Simulation summary

DFT (PBEsol) predicts that a neutral N vacancy (site 3 of 3) in K<sub>2</sub>FeCuC<sub>6</sub>N<sub>6</sub> (P-1) (pure-element reservoirs, 32-atom supercell) has a formation energy of 3.32 eV.
PBEsol+DMFT predicts that Ba2ZrCrO6 (I4/mmm) has a largest long-lived d-shell local moment in the paramagnetic state of 1.965 μB and a max. instantaneous d moment of 2.315 μB.
HLE17 gives Sb substituting for Se (site 2 of 2) in a sheet of Mo4S5Se2Te (1 in 8) a net spin magnetization integrated over the cell of 1 μB and a largest single-site spin moment (m<sub>max</sub>) of 0.369 μB.
DFT (PBEsol) predicts that Sb substituting for Ga in Ti2GaC MAX phase (P63/mmc) (1 in 8) has a DOS within ~0.4 eV of E<sub>F</sub> of 0.351 states/eV per atom.
MACE-MPA-0 (machine-learned potential) predicts that Ta5Pt3 (Cmmm) has an enthalpy of formation of -0.48 eV atom⁻¹.
DFT-LDA gives CaCu<sub>2</sub>Ge (P6<sub>3</sub>/mmc) a DOS within ~0.2 eV of E<sub>F</sub> of 0.382 states/eV per atom.
hybrid DFT (HSE06) predicts that BaSrIrGa (R3m) has a DOS within ~0.2 eV of E<sub>F</sub> of 0.656 states/eV per atom and an average Fermi velocity of 3.317 10⁵ m/s.
DFT (r2SCAN) gives I substituting for Se (next to 2 Al) in LaAlSe3 (C2/m) (1 in 18) a calculated widest DOS gap near the Fermi level E<sub>F</sub> of 1.558 eV and a calculated occupied-unoccupied gap of 0.000 eV.
DFT (r2SCAN) gives I-site S in ThPbI<sub>6</sub> (P-31c) (sublattice concentration 1/24) a unit cell dimension a of 7.695 Å, a c-axis lattice parameter of 14.20 Å, an average distance from the dopant site to its 2 nearest neighbors of 2.615 Å and a relative change in volume per atom of -2.059 %.
hybrid DFT (HSE06) gives BaSr3Sn2O8 (Amm2) an atomic volume of 15.2 Å^3/atom.
DFT (r2SCAN) predicts that HfCoAl(10-10) surface (P-62m) (11.8 Å thick layer) has an average nearest-neighbor distance of 2.504 Å, an extent of the slab's atomic coordinates along the surface normal of 10.31 Å and a minimum atomic pair distance r<sub>min</sub> of 2.399 Å.
rMS-RPBEl gives TaSn(001) surface (P2<sub>1</sub>3) (5.4 Å thick layer) a work function of 3.86 eV.
v2-sregTM gives Sc<sub>5</sub>Ge<sub>3</sub> (P6<sub>3</sub>/mcm) a DOS within ~0.4 eV of E<sub>F</sub> of 0.634 states/eV per atom.
hybrid DFT (HSE06) predicts that Zr2RhPt3Si4 (P-4m2) has a DOS within ~0.4 eV of E<sub>F</sub> of 0.163 states/eV per atom.
hybrid DFT (HSE06) gives La<sub>3</sub>Ni<sub>2</sub>Si<sub>3</sub>(010) surface (Cmcm) (10.9 Å thick layer) a calculated bandgap of 0.00 eV.
hybrid DFT (HSE06) gives ordered Ta<sub>0.375</sub>Nb<sub>0.625</sub>Co (Cm) a calculated bandgap of 0.00 eV.
hybrid DFT (HSE06) predicts that Bi substituting for Si in CaZrSi2O7 (C2) (1 in 6) has a unit cell dimension a of 6.922 Å, a b of 8.848 Å, a c-axis lattice parameter of 4.792 Å, an average distance from the dopant site to its 4 nearest neighbors of 2.086 Å and a relative change in volume per atom of 4.859 %.
DFT-LDA gives W<sub>2</sub>MoCo<sub>3</sub>(110) surface (Pmm2) (4.3 Å thick layer) (remark: doubtful: it includes the strain energy of another functional's geometry) a specific surface energy of 2.80 J m-2.
DFT (PBEsol) predicts that Sb-site Bi in Ga<sub>4</sub>GeSb<sub>2</sub>Se (I-42m) (sublattice concentration 1/10) has a ΔE<sub>sub</sub> of 0.45 eV.
DFT (PBEsol) gives WVO<sub>4</sub>(100) surface (Pmn2<sub>1</sub>) (5.6 Å thick layer) a net magnetization of 0.29 Bohr magnetons per atom.
DFT (r2SCAN) predicts that Zr-site Re in polar orthorhombic ZrO<sub>2</sub> (sublattice concentration 1/8) (remark: doubtful: differences from other cells or methods may come from unequal k-meshes, smearings or other settings) has a largest single-site spin moment (m<sub>max</sub>) of 1.700 μB.
HSE06+D3(BJ) predicts that a neutral Pt vacancy (site 4 of 5) in ordered PtS<sub>0.8</sub>SeTe<sub>0.2</sub> (P3m1) (pure-element reservoirs, 45-atom supercell) (remark: doubtful: it includes the strain energy of another functional's geometry) has a formation energy of 4.58 eV.
DFT (r2SCAN) predicts that Ga5Al2As2Sb5 (P1) has a unit cell dimension a of 4.260 Å, a b of 5.989 Å and a c-axis lattice parameter of 15.37 Å.
PET-MAD-S 1.6 (machine-learned potential) gives Ag<sub>2</sub>HgSiSe<sub>4</sub>(100) surface (I-42m) (11.7 Å thick layer) a specific surface energy of 0.41 J m-2.
hybrid DFT (HSE06) gives the (101) surface of Ti3InAl2 (P4/mmm) (8.4 Å film) a calculated bandgap of 0.00 eV.
DFT (PBEsol) gives a neutral Sn vacancy in ordered MgSn<sub>0.5</sub>Ge<sub>0.5</sub>N<sub>2</sub> (Pc) (32-atom host supercell) an average outward relaxation of the first-neighbor shell around the defect of 0.239 Å and a maximum displacement of a host atom from its unrelaxed position of 0.309 Å.
r2SCAN+SOC predicts that a neutral Pd vacancy in Sc<sub>2</sub>PdAg (Fm-3m) (32-atom host supercell) has a DOS within ~0.4 eV of E<sub>F</sub> of 0.763 states/eV per atom.
r2SCAN+SOC predicts that a neutral Zr interstitial in Sc2ZrAl5 (I4/mmm) (32-atom cell) has a DOS within ~0.4 eV of E<sub>F</sub> of 0.534 states/eV per atom.
DFT (r2SCAN) predicts that a neutral S vacancy in Cd<sub>2</sub>OS (Cmc2<sub>1</sub>) (32-atom host supercell) has an average outward relaxation of the first-neighbor shell around the defect of -0.185 Å and a maximum displacement of a host atom from its unrelaxed position of 0.559 Å.
hybrid DFT (HSE06) predicts that Cs<sub>2</sub>PbF<sub>2</sub>Cl<sub>2</sub>(100) surface (I4/mmm) (7.3 Å thick layer) has an EA of 1.16 eV.
DFT (PBEsol) predicts that ScNiAlN(100) surface (P4/nmm) (8.3 Å thick layer) has a work function of 3.66 eV.
N12-SX predicts that Ag<sub>2</sub>SnSe<sub>3</sub>(010) surface (Fdd2) (19.2 Å thick layer) has an EA of 4.66 eV.